Computed values

Y2Fe3Ir (P63/mmc, no. 194)
functional: r2SCAN+SOC
orbital moments (spins along c, Y): -0.029 μB
orbital moments (spins along c, Fe): 0.051 μB
orbital moments (spins along c, Ir): 0.086 μB
orbital moments (spins along a, Y): -0.009 μB
orbital moments (spins along a, Fe): 0.084 μB
orbital moments (spins along a, Ir): 0.047 μB

NbMnRuAl (F-43m, no. 216)
functional: r2SCAN+SOC
orbital moments (spins along c, Mn): 0.013 μB
orbital moments (spins along a, Mn): 0.017 μB

V2MnRh3 (Cmmm, no. 65)
functional: r2SCAN+SOC
orbital moments (spins along b, Mn): 0.017 μB
orbital moments (spins along c, Mn): 0.016 μB

SrCoAuP (P4/nmm, no. 129)
functional: r2SCAN+SOC
orbital moments (spins along a, Co): 0.012 μB

VCrIrPt (Pmmm, no. 47)
functional: r2SCAN+SOC
orbital moments (spins along c, Pt): 0.018 μB

CrNi2Ru (Pmmn)
functional: r2SCAN+SOC
orbital moments (spins along a, Cr): -0.008 μB
orbital moments (spins along a, Ru): 0.052 μB
orbital moments (spins along b, Cr): 0.000 μB
orbital moments (spins along b, Ni): 0.011 μB
orbital moments (spins along b, Ru): 0.047 μB

Co5Ir (Amm2, no. 38)
functional: r2SCAN+SOC
orbital moments (spins along a, Ir): 0.061 μB
orbital moments (spins along c, Ir): 0.054 μB

VFeNiPt (I-4m2, no. 119)
functional: r2SCAN+SOC
orbital moments (spins along c, Fe): 0.063 μB
orbital moments (spins along c, Ni): 0.016 μB
orbital moments (spins along a, V): 0.005 μB
orbital moments (spins along a, Fe): 0.063 μB

Ta2NbFe3 (P4/mmm, no. 123)
functional: r2SCAN+SOC
orbital moments (spins along c, Ta): -0.011 μB
orbital moments (spins along c, Nb): 0.001 μB
orbital moments (spins along a, Ta): -0.006 μB

Li3MnRhO6 (C2, no. 5)
functional: r2SCAN+SOC
orbital moments (spins along [1 0 0.82], Mn): -0.019 μB

V2CrMn (P4/mmm, no. 123)
functional: r2SCAN+SOC
orbital moments (spins along c, Cr): -0.006 μB
orbital moments (spins along c, Mn): 0.012 μB
orbital moments (spins along a, Cr): -0.006 μB
orbital moments (spins along a, Mn): 0.011 μB

YNi6Pd6 (Immm, no. 71)
functional: r2SCAN+SOC
orbital moments (spins along a, Y): -0.005 μB